[RPBE//r2SCAN+rVV10] clean Mo(100) surface after uptake of 5.1 F atoms/nm², 0.79 nm^2 surface supercell (remark: r2SCAN+rVV10 missed its lab check on level shifts; r2SCAN+rVV10's magnetism here may be an artefact): work function = 4.47 eV, change in work function from the unmodified surface = 0.56 eV
[rev-vdW-DF2] an adlayer of AlCl on Al/Rh-terminated RhAl(110), 1.01 nm² cell: work function (7.9 per nm²) = 4.87 eV, mean Bader charge per adsorbate (7.9 per nm²) = 0.99 e, work function (8.9 per nm²) = 4.80 eV
[r²SCAN] NiSi [Pnma, #62], isolated [100] nanowire with a diameter of 0.42 nm, made, 6-atom Ni3Si3 repeat unit (remark: this method missed its lab check on elements' work functions; partly reconstructed from the ideal cut; counted from a Fermi level inside its gap): work function = 4.60 eV
[r2SCAN+rVV10] V(100) substrate with a pseudomorphic Zr coating, 2 ML film (remark: the slab's magnetism may be an artefact): work function = 4.19 eV, shortest distance from the first layer to substrate V = 2.97 Å, magnitude of the top layer's Hirshfeld spin moment per atom = 0.54 μB, top layer's d-band centre relative to the Fermi level = 1.56 eV
[r2SCAN+rVV10] pseudomorphic Pt on TiN(111) with a full monolayer of O on the next N sites, 3 ML film (remark: an idealized termination): work function = 5.43 eV, shortest distance from the first layer to substrate O = 2.16 Å, Bader charge per atom of the first layer = 0.12 e, magnitude of the top layer's Hirshfeld spin moment per atom = 0.46 μB, top layer's d-band centre relative to the Fermi level = -2.12 eV
[rev-vdW-DF2//r2SCAN+rVV10] clean Cu(111) surface after uptake of 6.1 Cl atoms/nm², 0.66 nm^2 surface supercell (remark: r2SCAN+rVV10 missed its lab check on level shifts): work function = 5.44 eV, change in work function from the unmodified surface = 0.38 eV
[RPBE on rescaled PBEsol geometries] CoAl [Pm-3m], free-standing 0.96 nm diameter [100] nanowire, 18 atoms per repeat, as Al9Co9 (remark: this method missed its lab check on elements' work functions): work function = 4.20 eV
[rev-vdW-DF2] an adlayer of Cp on Hf/N-terminated HfN(100), 1.54 nm² cell: work function (0.6 per nm²) = 2.99 eV, mean Bader charge per adsorbate (0.6 per nm²) = -0.68 e, work function (1.3 per nm²) = 3.12 eV, mean Bader charge per adsorbate (1.3 per nm²) = -0.67 e, work function (1.9 per nm²) = 3.24 eV, mean Bader charge per adsorbate (1.9 per nm²) = -0.67 e
[rev-vdW-DF2] adlayer of RhCp on Rh(111), cell cross-section 1.57 nm^2 (remark: lies above a mixture of thinner and denser layers in rev-vdW-DF2): work function (1.3 per nm²) = 4.25 eV, mean Bader charge per adsorbate (1.3 per nm²) = 0.20 e, work function (5.1 per nm²) = 3.92 eV, mean Bader charge per adsorbate (5.1 per nm²) = 0.03 e
[PBEsol on rescaled r2SCAN geometries] Ru [P63/mmc], free-standing 0.41 nm thick (11-20) film, 3 atomic layers (remark: this method missed its lab check on elements' work functions): work function = 4.55 eV
[PBEsol on rescaled r2SCAN geometries] Al3Sc [Pm-3m, #221], freestanding 4.95-nm-thick (111)-oriented thin film, 21 monolayers (remark: this method missed its lab check on elements' work functions): work function = 4.37 eV
[rev-vdW-DF2] chlorine adatom layer on the silicon-terminated Mo3Si(110) surface, cell cross-section 1.35 nm^2 (remark: the surface itself rearranges): work function (10.3 per nm²) = 5.43 eV, mean Bader charge per adsorbate (10.3 per nm²) = -0.64 e, work function (11.8 per nm²) = 5.46 eV, mean Bader charge per adsorbate (11.8 per nm²) = -0.62 e
[PBEsol on rescaled r2SCAN geometries] WSi2 [I4/mmm, #139], freestanding 1.95-nm-thick (001)-oriented thin film, 15 atomic layers thick, Si surface and W subsurface layers on each side, 1.29 Å apart before relaxation (remark: this method missed its lab check on elements' work functions): work function = 4.53 eV
[rev-vdW-DF2] chlorine adatom layer on the aluminum-terminated RuAl(100) surface, cell cross-section 1.07 nm^2 (remark: a forced packing, past saturation): work function (14.9 per nm²) = 6.06 eV, mean Bader charge per adsorbate (14.9 per nm²) = -0.75 e
[rev-vdW-DF2] an adlayer of NH on Al-terminated γ-TiAl(110), 1.37 nm² cell (remark: the surface itself rearranges): work function (13.1 per nm²) = 2.94 eV, work function (17.5 per nm²) = 3.98 eV, mean Bader charge per adsorbate (17.5 per nm²) = -1.47 e
[r²SCAN] NiSi2 [Fm-3m, #225], freestanding 2.87-nm-thick (100)-oriented thin film, atomic layers: 21, termination: Si on both faces (remark: this method missed its lab check on elements' work functions): work function = 4.85 eV
[RPBE//r2SCAN+rVV10] initially bare Al(111), after adsorbing 1.2 Cl per nm², 0.83 nm² cell (remark: r2SCAN+rVV10 missed its lab check on level shifts): work function = 4.65 eV, change in work function from the unmodified surface = 0.63 eV
[PBEsol on rescaled r2SCAN geometries] Ir [Fm-3m, #225], freestanding 0.39-nm-thick (100)-oriented thin film, 2 monolayers (remark: this method missed its lab check on elements' work functions; the relaxation wasn't fully converged): work function = 5.84 eV
[r2SCAN+rVV10] pseudomorphic Ag on bare TaC(100), 3 monolayers: work function = 4.17 eV, shortest distance from the first layer to substrate C = 2.25 Å, Bader charge per atom of the first layer = -0.01 e, magnitude of the top layer's Hirshfeld spin moment per atom = 0.00 μB, top layer's d-band centre relative to the Fermi level = -4.25 eV
[rev-vdW-DF2] an adlayer of Cp on Al/Ni-terminated NiAl(110), 1.64 nm² cell (remark: lies above a mixture of thinner and denser layers in rev-vdW-DF2): work function (3.7 per nm²) = 3.99 eV, mean Bader charge per adsorbate (3.7 per nm²) = -0.64 e
[PBEsol on rescaled r2SCAN geometries] MoSi2 [I4/mmm], free-standing 1.17 nm thick (001) film, 9 atomic layers, both faces Si-terminated and cut 1.29 Å above the next Mo layer, with 9.7 F atoms/nm² adsorbed in an ordered layer on the top face (remark: this method missed its lab check on elements' work functions): work function (mean of the top and bottom faces) = 5.45 eV
[rev-vdW-DF2] F adatom overlayer on Co/Si-terminated CoSi2(110), cell cross-section 1.21 nm^2 (remark: the surface itself rearranges; lies above a mixture of thinner and denser layers in rev-vdW-DF2): work function (7.4 per nm²) = 6.22 eV, mean Bader charge per adsorbate (7.4 per nm²) = -0.84 e
[r²SCAN] PtAl [P2_13, #198], isolated [100] nanowire with a diameter of 0.95 nm, made, 24-atom Al12Pt12 repeat unit (remark: this method missed its lab check on elements' work functions): work function = 4.71 eV
[r²SCAN] Os [P6_3/mmc, #194], isolated [2-1-10] nanowire with a diameter of 2.12 nm, made, 69-atom repeat unit (remark: this method missed its lab check on elements' work functions): work function = 5.15 eV